[HSE06 on r2SCAN geometries] amorphous In-Zn oxide (In:Zn = 1:1), O atom (bonded to 2 In and 2 Zn; 2.51 Å from the defect) at an O vacancy with one H 2.0 Å away (charge -1; as H on metal; the missing O was bonded to 1 In and 3 Zn; the metals nearest to the vacant site are In at 1.6 Å, Zn at 1.9 Å, Zn at 2.1 Å, Zn at 2.6 Å and Zn at 3.3 Å) (remark: such values missed their lab check; a learned potential made the glass; it may ionize in a larger cell; metals trap two of the electrons, and in HSE06 such forms are almost never as stable as charge +1): quadrupole coupling C_Q of ¹⁷O = -3.49 MHz
[LAK on r2SCAN geometries] amorphous InGaZnO4 (cooled at 3 K/ps), O atom (bonded to 2 Ga and 1 Zn; 3.79 Å from the defect) at an O vacancy with one H 2.9 Å away (charge -1; as H on metal; the missing O was bonded to 3 In; the metals nearest to the vacant site are In at 1.9 Å, In at 1.9 Å, In at 2.0 Å, Zn at 2.9 Å and Ga at 3.5 Å) (remark: such values missed their lab check; a learned potential made the glass; metals trap two of the electrons, and in HSE06 such forms are almost never as stable as charge +1; includes a lasting rearrangement of the glass): quadrupole coupling C_Q of ¹⁷O = 2.95 MHz
[r²SCAN] amorphous In-Ga mixed oxide with a molar In-to-Ga ratio of 2:1, O atom (bonded to 2 In and 1 Ga; 1.49 Å from the defect) at interstitial H (charge +1; as a hydroxyl; nearest metals Ga at 2.4 Å, Ga at 2.4 Å, Ga at 2.4 Å, In at 2.8 Å and In at 2.9 Å) (remark: such values missed their lab check; a learned potential made the glass; the sign means little, as η is near 1): quadrupole coupling C_Q of ¹⁷O = 2.60 MHz, field-gradient asymmetry η = 0.92
[LAK on r2SCAN geometries] amorphous multicomponent oxide with In, Ga and Zn cations in a mole ratio of 2:1:3, O atom (bonded to 2 In and 2 Zn; 3.37 Å from the defect) at an O vacancy (charge 0; the missing O was bonded to 1 Ga and 2 Zn; nearest metals Ga at 1.4 Å, Zn at 1.5 Å, Zn at 2.1 Å, Zn at 3.1 Å and In at 3.5 Å) (remark: such values missed their lab check; a learned potential made the glass): quadrupole coupling C_Q of ¹⁷O = 1.97 MHz